DFT results

## BiSnSe₃ (R3m, rhombohedral)
r²SCAN+rVV10 results
density: 6.85 g/cm³
energy above competing phases: 57 meV/atom
cohesive energy: 3.21 eV/atom
states at Fermi level: 0.61 per eV per atom

## Zr₂TiO₃ (P6̄2m, hexagonal)
r²SCAN+U results
density: 6.32 g/cm³
energy above competing phases: 100 meV/atom
states at Fermi level: 0.03 per eV per atom

## BaPbMnTiO₆ (R3m, rhombohedral)
r²SCAN+U results
density: 7.44 g/cm³
energy above competing phases: 65 meV/atom

## Sc₂TiO₅ (Cm, monoclinic)
DFT-r2SCAN results
density: 3.54 g/cm³
energy above competing phases: 121 meV/atom
cohesive energy: 6.90 eV/atom